Computed values

baddeleyite-type HfO2, O_{i}, lowest-energy configuration for each charge state / hybrid DFT (HSE06) (remark: not checked against measurements) / defect level E(0/-2) − Ev, hydrostatic strain with ΔV/V₀ = -1.5%: 2.510 eV / defect level E(0/-2) − Ev, hydrostatic strain with ΔV/V₀ = +1.5%: 2.522 eV / thermodynamic transition level ε(0/-2) relative to the valence band maximum under -2% biaxial strain in the (001) plane: 2.508 eV / thermodynamic transition level ε(0/-2) relative to the valence band maximum under +2% biaxial strain in the (001) plane: 2.564 eV / Fermi level above EV at which the stable charge state changes between 0 and -2, at -1% strain under uniaxial stress along [100]: 2.511 eV / Fermi level above EV at which the stable charge state changes between 0 and -2, at +1% strain under uniaxial stress along [100]: 2.509 eV
beta-N4Si3, Si_{N}-B_{Si} complex, lowest-energy configuration for each charge state / hybrid DFT (HSE06) (remark: the supercell may bias an open shell's anisotropy; not checked against measurements) / defect level E(+2/+1) − Ev, hydrostatic strain with ΔV/V₀ = -1.5%: 1.564 eV / defect level E(+2/+1) − Ev, hydrostatic strain with ΔV/V₀ = +1.5%: 1.487 eV / thermodynamic transition level ε(+2/+1) relative to the valence band maximum under -2% biaxial strain in the (001) plane: 1.731 eV / thermodynamic transition level ε(+2/+1) relative to the valence band maximum under +2% biaxial strain in the (001) plane: 1.343 eV / (+2/+1) charge transition level above the VBM at -1% strain under uniaxial stress along [100], most favorable defect orientation: 1.657 eV / (+2/+1) charge transition level above the VBM at +1% strain under uniaxial stress along [100], most favorable defect orientation: 1.552 eV
wurtzite GaN in P63mc, Mo on Ga's site, in its lowest form at each charge / hybrid DFT (HSE06) (remark: not checked against measurements) / defect level E(+2/+1) − Ev, hydrostatic strain with ΔV/V₀ = -1.5%: 1.236 eV / defect level E(+2/+1) − Ev, hydrostatic strain with ΔV/V₀ = +1.5%: 1.260 eV / thermodynamic transition level ε(+2/+1) relative to the valence band maximum under -2% biaxial strain in the (001) plane: 1.165 eV / thermodynamic transition level ε(+2/+1) relative to the valence band maximum under +2% biaxial strain in the (001) plane: 1.193 eV / (+2/+1) charge transition level above the VBM at -1% strain under uniaxial stress along [100], most favorable defect orientation: 1.206 eV / (+2/+1) charge transition level above the VBM at +1% strain under uniaxial stress along [100], most favorable defect orientation: 1.232 eV
wurtzite AlN in No. 186, N_{i}-Ge_{Al} complex, lowest-energy configuration for each charge state / hybrid DFT (HSE06) (remark: not checked against measurements) / defect level E(0/-2) − Ev, hydrostatic strain with ΔV/V₀ = -1.5%: 4.533 eV / defect level E(0/-2) − Ev, hydrostatic strain with ΔV/V₀ = +1.5%: 4.462 eV / thermodynamic transition level ε(0/-2) relative to the valence band maximum under -2% biaxial strain in the (001) plane: 4.604 eV / thermodynamic transition level ε(0/-2) relative to the valence band maximum under +2% biaxial strain in the (001) plane: 4.374 eV / (0/-2) charge transition level above the VBM at -1% strain under uniaxial stress along [100], most favorable defect orientation: 4.532 eV / (0/-2) charge transition level above the VBM at +1% strain under uniaxial stress along [100], most favorable defect orientation: 4.483 eV
cubic diamond (C), Al_{C}, lowest-energy configuration for each charge state / hybrid DFT (HSE06) / defect level E(+1/0) − Ev, hydrostatic strain with ΔV/V₀ = -1.5%: 0.047 eV / defect level E(+1/0) − Ev, hydrostatic strain with ΔV/V₀ = +1.5%: 0.047 eV / (+1/0) charge transition level above the VBM at +1% strain under uniaxial stress along [110], most favorable defect orientation: 0.007 eV
4H-CSi, Cu_{Si}, lowest-energy configuration for each charge state / hybrid DFT (HSE06) (remark: a doubtful electronic state; not checked against measurements) / defect level E(-1/-2) − Ev, hydrostatic strain with ΔV/V₀ = -1.5%: 1.975 eV / defect level E(-1/-2) − Ev, hydrostatic strain with ΔV/V₀ = +1.5%: 1.932 eV / thermodynamic transition level ε(-1/-2) relative to the valence band maximum under -2% biaxial strain in the (001) plane: 2.014 eV / (-1/-2) charge transition level above the VBM at -1% strain under uniaxial stress along [100], most favorable defect orientation: 1.875 eV / (-1/-2) charge transition level above the VBM at +1% strain under uniaxial stress along [100], most favorable defect orientation: 1.852 eV
beta-Ga2O3 in C2/m, Tc on Ga's site, in its lowest form at each charge / hybrid DFT (HSE06) (remark: the supercell may bias an open shell's anisotropy; not checked against measurements) / defect level E(+2/+1) − Ev, hydrostatic strain with ΔV/V₀ = -1.5%: 0.865 eV / defect level E(+2/+1) − Ev, hydrostatic strain with ΔV/V₀ = +1.5%: 0.860 eV / thermodynamic transition level ε(+2/+1) relative to the valence band maximum under -2% biaxial strain in the (001) plane: 0.906 eV / thermodynamic transition level ε(+2/+1) relative to the valence band maximum under +2% biaxial strain in the (001) plane: 0.743 eV / Fermi level above EV at which the stable charge state changes between +2 and +1, at -1% strain under uniaxial stress along [100]: 0.883 eV / Fermi level above EV at which the stable charge state changes between +2 and +1, at +1% strain under uniaxial stress along [100]: 0.840 eV
diamond cubic Si in No. 227, H_{i}-V_{Si} complex, lowest-energy configuration for each charge state / hybrid DFT (HSE06) (remark: the spin is unsure) / defect level E(0/-1) − Ev, hydrostatic strain with ΔV/V₀ = -1.5%: 0.816 eV / defect level E(0/-1) − Ev, hydrostatic strain with ΔV/V₀ = +1.5%: 0.782 eV / (0/-1) transition level above the valence band maximum under +2% biaxial (001) in-plane strain, for the lowest-energy orientation: 0.697 eV / (0/-1) charge transition level above the VBM at -1% strain under uniaxial stress along [110], most favorable defect orientation: 0.861 eV / (0/-1) charge transition level above the VBM at +1% strain under uniaxial stress along [110], most favorable defect orientation: 0.770 eV
rock-salt MgO, H_{i}-N_{O} complex, lowest-energy configuration for each charge state / hybrid DFT (HSE06) (remark: the pair may not be bound; not checked against measurements) / defect level E(0/-2) − Ev, hydrostatic strain with ΔV/V₀ = -1.5%: 6.375 eV / defect level E(0/-2) − Ev, hydrostatic strain with ΔV/V₀ = +1.5%: 6.183 eV / (0/-2) transition level above the valence band maximum under -2% biaxial (001) in-plane strain, for the lowest-energy orientation: 6.350 eV / (0/-2) transition level above the valence band maximum under +2% biaxial (001) in-plane strain, for the lowest-energy orientation: 6.023 eV / (0/-2) charge transition level above the VBM at -1% strain under uniaxial stress along [110], most favorable defect orientation: 6.289 eV / (0/-2) charge transition level above the VBM at +1% strain under uniaxial stress along [110], most favorable defect orientation: 6.189 eV
α-quartz O2Si in No. 154, N_{O}, lowest-energy configuration for each charge state / hybrid DFT (HSE06) (remark: the supercell may bias an open shell's anisotropy; not checked against measurements) / defect level E(0/-1) − Ev, hydrostatic strain with ΔV/V₀ = -1.5%: 3.733 eV / defect level E(0/-1) − Ev, hydrostatic strain with ΔV/V₀ = +1.5%: 3.717 eV / thermodynamic transition level ε(0/-1) relative to the valence band maximum under -2% biaxial strain in the (001) plane: 3.750 eV / thermodynamic transition level ε(0/-1) relative to the valence band maximum under +2% biaxial strain in the (001) plane: 3.683 eV / (0/-1) charge transition level above the VBM at -1% strain under uniaxial stress along [100], most favorable defect orientation: 3.737 eV / (0/-1) charge transition level above the VBM at +1% strain under uniaxial stress along [100], most favorable defect orientation: 3.709 eV